Simulation summary

AM05 run on In10 N1 P1 (space group P2/m) (remark: doubtful: it includes the strain energy of another functional's geometry) finished: formation energy = 0.1 eV/atom
r2SCAN+rVV10 run on HfReS2Te2 (space group P3m1) finished: formation energy = -0.6 eV/atom
PBEsol run on MgLi2SiSe4 (space group I-42m) finished: formation energy = -1.0 eV/atom
rVV10 run on LiScNiSn intermetallic (space group F-43m) finished: formation energy = -0.6 eV/atom
optB86b-vdW run on calcium magnesium tin germanide (Ca4Mg4Sn3Ge) (space group I4mm) (remark: doubtful: it includes the strain energy of another functional's geometry) finished: formation energy = -0.6 eV/atom
LAK run on thortveitite-type Sc2Ge2O7 (space group C2/m) (remark: doubtful: it includes the strain energy of another functional's geometry) finished: formation energy = -2.8 eV/atom
SevenNet-0 (machine-learned potential) run on SrCu2 intermetallic (space group P6/mmm) finished: formation energy = -0.1 eV/atom
HSE06 run on LaYCd2 intermetallic (space group Fm-3m) (remark: doubtful: it includes the strain energy of another functional's geometry) finished: formation energy = -0.4 eV/atom
SevenNet-l3i5+D3(BJ) (machine-learned potential) run on barium osmium bismuth oxide (Ba2OsBiO6) (space group R-3) (remark: not the ground state) finished: formation energy = -1.9 eV/atom
r²SCAN run on NbNi2Si2 (space group I4/mmm) finished: formation energy = -0.6 eV/atom
PBEsol run on zirconium gallium carbide (Zr2GaC) (space group R-3m) finished: formation energy = -0.8 eV/atom
PET-OMat-S (machine-learned potential) run on ruthenium aluminide (space group I4_1/amd) finished: formation energy = -0.3 eV/atom; vs experiment: RuAl (Pm-3m): formation enthalpy = -120 kJ/mol
MACE-MPA-0 (machine-learned potential) run on Ti6InGe (space group P-6m2) finished: formation energy = -0.3 eV/atom
PBEsol run on Ra2SrBr6 (space group P-62m) finished: formation energy = -2.3 eV/atom
HSE06 run on CuAl2-type CuIn2 (space group I4/mcm) finished: formation energy = 0.0 eV/atom
HSE06 run on Au3Cu2 intermetallic (space group Immm) finished: formation energy = -0.1 eV/atom
r²SCAN run on Cl2 F1 H1 Sr2 (space group P-4m2) finished: formation energy = -2.7 eV/atom
GAM run on Al1 B2 P4 Sb1 (space group Pm) finished: formation energy = 0.4 eV/atom
LDA run on Cl3 Si1 (space group R-3) finished: formation energy = -1.3 eV/atom
r²SCAN run on CoZn3Te4 (space group P-42m) finished: formation energy = -0.4 eV/atom
r²SCAN run on Be1 Hg1 Mg2 Te6 Zn2 (space group C2) finished: formation energy = -0.6 eV/atom
PET-OMAD-S (machine-learned potential) run on tin germanide (Sn3Ge2) (space group R3m) finished: formation energy = 0.0 eV/atom
PET-OMat-S (machine-learned potential) run on Fe6InPb5 (space group Imm2) finished: formation energy = 0.3 eV/atom
PBEsol run on HfTaAl2 intermetallic (space group Cmmm) finished: formation energy = -0.3 eV/atom